Simulation summary

r2SCAN+rVV10 run on Sc5Si2Sb2 (Cmce) finished: formation energy = -1.00 eV per atom
PBEsol run on calcium copper ruthenate (Im-3, cubic) finished: formation energy = -1.15 eV per atom
r2SCAN run on MnP-type tungsten monophosphide (Pnma, orthorhombic) finished: formation energy = -0.39 eV per atom
r2SCAN+U run on V8SrO18 (P2/c, monoclinic) finished: formation energy = -2.47 eV per atom
r2SCAN run on ScSr2KSi2O8 (P-3m1, trigonal) finished: formation energy = -3.23 eV per atom
r2SCAN run on Mg4MnPd15 (P4/mmm) finished: formation energy = -0.44 eV per atom
r2SCAN run on Ca3Rh2Bi3 (Cmcm) finished: formation energy = -0.71 eV per atom
r2SCAN+rVV10 run on NiVF6 (R-3) finished: formation energy = -2.85 eV per atom
r2SCAN+rVV10 run on Ag2OsBr6 (R-3) finished: formation energy = -0.31 eV per atom
r2SCAN run on CdBaAsF (P4/nmm, tetragonal) finished: formation energy = -2.10 eV per atom
r2SCAN run on NbIrSr2O6 (P2_1/c, monoclinic), nonmagnetic calculation finished: formation energy = -2.62 eV per atom
r2SCAN+U+rVV10 run on cubic SrTiO3 (Pm-3m) finished: formation energy = -3.48 eV per atom [observed: formation enthalpy = -397 kcal/mol (perovskite, 298 K)]
r2SCAN run on Pt4Co (I4/mmm, tetragonal) finished: formation energy = -0.08 eV per atom
r2SCAN+rVV10 run on CdPt5 (Cmmm, orthorhombic) finished: formation energy = -0.17 eV per atom
HSE06 run on SnTi3Ca4Si4O20 (P-1, triclinic) finished: formation energy = -3.03 eV per atom
r2SCAN+rVV10 run on Ag4TeS5 (P-1, triclinic) finished: formation energy = -0.01 eV per atom
r2SCAN run on high-pressure clinoenstatite (MgSiO3) (C2/c) finished: formation energy = -3.06 eV per atom [observed: MgSiO3 (I): formation enthalpy = -1548.9 kJ/mol (298.15 K, HF solution calorimetry)]
r2SCAN run on Pr4Cu3Bi8 (P-4m2) finished: formation energy = -0.62 eV per atom
r2SCAN+rVV10 run on Bi2CdSr2 (Cmc2_1, orthorhombic) finished: formation energy = -0.89 eV per atom
r2SCAN run on InSiSe3 (R-3, rhombohedral) finished: formation energy = -0.62 eV per atom
r2SCAN run on Li4F3 (P4/mmm, tetragonal) finished: formation energy = -2.60 eV per atom
r2SCAN+D4 run on Zn8AsP7Se8S16 (Cm) finished: formation energy = -0.46 eV per atom
r2SCAN+rVV10 run on Sc3ThAs4 (Cmmm, orthorhombic) finished: formation energy = -1.58 eV per atom
r2SCAN run on GdCo4B (P6/mmm) finished: formation energy = -0.20 eV per atom